Computed values

compound & functional & remark & result \\
\hline
amorphous Ge23Se46S31 & r2SCAN+rVV10 & a learned potential made the glass & mean Born charge (Ge) 2.45 e; mean Born charge (S) -1.09 e; mean Born charge (Se) -0.49 e \\
amorphous In2O3/Ga2O3-doped SnO2 (11.7 mol% In2O3 and 5.3 mol% Ga2O3) & r2SCAN+rVV10 & a learned potential made the glass & density 6.59 g/cm³ \\